Within r2SCAN, Ca₂SiTe₄ [Imma] (ordered Imma structure with 46% unlike-atom pairs) (remark: doubtful: it includes the strain energy of another functional's geometry) is found to have a configurational energy (Cmmm ordering taken as zero) of 170.3 meV/atom.

Y₄BSeS₂ [P2/m] was studied in r2SCAN+SOC (remark: doubtful: it includes the strain energy of another functional's geometry), where its configurational energy (Cmmm ordering taken as zero) equals 43.15 meV/atom.

Within MACE-MPA-0 (machine-learned potential), ordered GaSb₀.₅As₀.₅ [Ima2] (remark: doubtful: a label or description may not fit the structure that was computed) is found to have a configurational energy (Cmmm ordering taken as zero) of 16.28 meV/atom.

Within PET-OMat-S (machine-learned potential), NiRuAl₃ [I4mm] is found to have a configurational energy (Cmmm ordering taken as zero) of -54.84 meV/atom.

ordered ScTe₀.₇₅Se₀.₂₅ [Pm3̄m] (ordered Imma structure with 50% unlike-atom pairs) was studied in r2SCAN (remark: doubtful: two programs disagree under PBEsol), where its configurational energy (Cmmm ordering taken as zero) equals 50.06 meV/atom.

Within HSE12s, HfTi2Zn2Al2 [Cm] (Cm order with 50% unlike pairs) (remark: doubtful: it includes the strain energy of another functional's geometry) is found to have a configurational energy (Cmmm ordering taken as zero) of -2.093 meV/atom.

Li₂MgI₄ [Imma] was studied in HSE12 (remark: doubtful: it includes the strain energy of another functional's geometry), where its configurational energy (Cmmm ordering taken as zero) equals 57.59 meV/atom.

Within OFR2, HfTiPd4 [P42/mmc] (remark: doubtful: it includes the strain energy of another functional's geometry) is found to have a configurational energy (Cmmm ordering taken as zero) of -6.436 meV/atom.

Na₂PbI₄ [Imma] (ordered Imma structure with 62% unlike-atom pairs) was studied in WC (remark: doubtful: it includes the strain energy of another functional's geometry), where its configurational energy (Cmmm ordering taken as zero) equals 58.00 meV/atom.

Within PBEsol, MgCd3O4 [Cmmm] (Immm order) is found to have a configurational energy (Cmmm ordering taken as zero) of 0.000 meV/atom.

Ca2CoCuO4 [Immm] (Immm order with 50% unlike pairs) was studied in CHGNet 0.3.0 (machine-learned potential), where its configurational energy (Cmmm ordering taken as zero) equals -1.619 meV/atom.

Within r2SCAN, Y4AsP2Sb [Imma] (Imma order with 46% unlike pairs) is found to have a configurational energy (Cmmm ordering taken as zero) of -21.01 meV/atom.

Pb2CdSnTe4 [P-1] was studied in r2SCAN, where its configurational energy (Cmmm ordering taken as zero) equals -7.087 meV/atom.

Zr3TiSe8 [Immm] was studied in PBEsol, where its configurational energy (Cmmm ordering taken as zero) equals 1.131 meV/atom.

Within r2SCAN, GaTaO₄ (gallium orthotantalate) [P4̄2₁m] is found to have a configurational energy (Cmmm ordering taken as zero) of 2.726 meV/atom.

Within PBEsol, Ba3CaTe2Se2 [Ima2] is found to have a configurational energy (Cmmm ordering taken as zero) of -38.49 meV/atom.

Within MACE-MPA-0+D3(BJ) (machine-learned potential), CaSnBi₂O₈ [Cmm2] is found to have a configurational energy (Cmmm ordering taken as zero) of 8.261 meV/atom.

Within SOGGA, FeCo₂Pt₅ [Imma] (remark: doubtful: it includes the strain energy of another functional's geometry) is found to have a configurational energy (Cmmm ordering taken as zero) of -16.46 meV/atom.

Ta₃Nb₃W₄Mo₄ [Amm2] (ordered Amm2 structure with 50% unlike-atom pairs) was studied in PET-OMat-S (machine-learned potential), where its configurational energy (Cmmm ordering taken as zero) equals 0.568 meV/atom.

Ag₂AuCu₅ [Imma] was studied in WC (remark: doubtful: it includes the strain energy of another functional's geometry), where its configurational energy (Cmmm ordering taken as zero) equals -9.365 meV/atom.

Zn₂PtO₄ [Imma] (ordered Imma structure with 46% unlike-atom pairs) was studied in RPA@r2SCAN, where its configurational energy (Cmmm ordering taken as zero) equals 239.2 meV/atom.

ordered Ba₀.₂₅Ca₀.₇₅S [Cmmm] (ordered, space group P1̄) was studied in vdW-DF3-opt2 (remark: doubtful: it includes the strain energy of another functional's geometry), where its configurational energy (Cmmm ordering taken as zero) equals 0.121 meV/atom.